DFT results

compound; case; functional; remark; energy change on desorption of the etch product [eV]
GaF3(01-12) (5-fold-coordinated site); reaction Ga(NMe2)3* → Ga vacancy + Ga(NMe2)3(g) at a top Ga atom (originally bonded to 5 F), surface unit cell of 2.01 nm²; HSE06-D3(BJ)//r²SCAN+rVV10; "not checked against measurements; a state may be metastable"; 4.58
amorphous Al2O3 surface with an F coverage of 7.2 nm⁻²; reaction Al(OCH3)3* → Al vacancy + Al(OCH3)3(g) at a top Al atom (originally bonded to 2 O and 2 F), surface unit cell of 1.11 nm²; RPBE//r²SCAN+rVV10; "not checked against measurements; a state may be metastable; one patch of a glass that a learned potential made; the surface is metastable, as it has a lower form"; 1.28
(10-14) NiCl2 surface; reaction Ni(OiPr)* + Cl* → Ni vacancy + NiCl(OiPr)(g) at a top Ni atom (originally bonded to 5 Cl), surface unit cell of 1.44 nm²; RPBE//r²SCAN+rVV10; not checked against measurements; 0.54
HfF4(100); reaction Hf(NMe2)2* + 2 F* → Hf vacancy + HfF2(NMe2)2(g) at a top Hf atom (originally bonded to 6 F), 1.52 nm² cell; ωB97M-V//r²SCAN+rVV10; "not checked against measurements; a state may be metastable"; 4.32
(110) MgF2 surface; reaction Mg(CH3)2* → Mg vacancy + Mg(CH3)2(g) at a top Mg atom (originally bonded to 5 F), surface unit cell of 1.58 nm²; rev-vdW-DF2//r²SCAN+rVV10; not checked against measurements; 2.51
(0001) LaF3 surface; reaction LaCl3* → La vacancy + LaCl3(g) at a top La atom (originally bonded to 9 F), surface unit cell of 1.33 nm²; rev-vdW-DF2//r²SCAN+rVV10; not checked against measurements; 5.91
β-ZrF4(100) with one extra ZrF4 unit; reaction Zr(Me2amd)2* + 2 F* → ZrF2(Me2amd)2(g) (Me2amd = N,N'-dimethylacetamidinate) at the added Zr atom (originally bonded to 6 F), surface unit cell of 1.54 nm²; RPBE//r²SCAN+rVV10; not checked against measurements; -0.07
uncovered monoclinic ZrO2 (-111); reaction Zr(acac)4* + 4 H* (on O) → Zr vacancy holding 4 H + Zr(acac)4(g) at a top Zr atom (originally bonded to 6 O), surface unit cell of 1.33 nm²; rev-vdW-DF2//r²SCAN+rVV10; "not checked against measurements; a state may be metastable; crowded by its periodic images"; 3.19
fluorinated rutile SnO2(110) (9.3 F/nm²); reaction SnH* + 3 F* → Sn vacancy + SnHF3(g) at a top Sn atom (originally bonded to 5 O and 1 F), surface unit cell of 1.29 nm²; ωB97M-V//r²SCAN+rVV10; "not checked against measurements; a state may be metastable; sensitive to the slab's thickness"; 5.65
F-terminated β-Ga2O3(010) (11.6 F/nm²); reaction Ga(acnac)* + 2 F* → Ga vacancy + GaF2(acnac)(g) (acnac = 4-iminopent-2-en-2-olate) at a top Ga atom (originally bonded to 3 F and 2 O), surface unit cell of 1.37 nm²; HSE06-D3(BJ)//r²SCAN+rVV10; "not checked against measurements; the surface is metastable, as it has a lower form"; 4.61
(100) AgCl surface; reaction Ag* + Cl* → Ag vacancy + AgCl(g) at a top Ag atom (originally bonded to 4 Cl), surface unit cell of 1.81 nm²; rev-vdW-DF2//r²SCAN+rVV10; "not checked against measurements; the whole slab distorted, so it may not be the real surface"; 2.40
clean bixbyite In2O3(111); reaction InCl3(py)2* + 3 H* (on O) → In vacancy holding 3 H + InCl3(py)2(g) (py = pyridine) at a top In atom (originally bonded to 5 O), surface unit cell of 1.78 nm²; r²SCAN+rVV10; "not checked against measurements; a state may be metastable"; 3.02
(110) CuCl surface; reaction Cu(CNCH3)2* + Cl* → Cu vacancy + CuCl(CNCH3)2(g) at a top Cu atom (originally bonded to 3 Cl), surface unit cell of 1.60 nm²; RPBE//r²SCAN+rVV10; "not checked against measurements; the whole slab distorted, so it may not be the real surface"; 0.35
amorphous HfO2 with 6.7 F per nm²; reaction Hf(NMe2)3* + F* → Hf vacancy + HfF(NMe2)3(g) at a top Hf atom (originally bonded to 5 F and 1 O), 1.19 nm² cell; RPBE//r²SCAN+rVV10; "not checked against measurements; one patch of a glass that a learned potential made; the surface is metastable, as it has a lower form"; 0.96
(10-14) CoCl2 surface; reaction Co(THF)* + 2 Cl* → Co vacancy + CoCl2(THF)(g) at a top Co atom (originally bonded to 5 Cl), surface unit cell of 1.49 nm²; ωB97M-V//r²SCAN+rVV10; not checked against measurements; 3.15
CaF2(111); reaction Ca(acac)2* → Ca vacancy + Ca(acac)2(g) at a top Ca atom (originally bonded to 7 F), 1.52 nm² cell; ωB97M-V//r²SCAN+rVV10; "not checked against measurements; crowded by its periodic images"; 4.61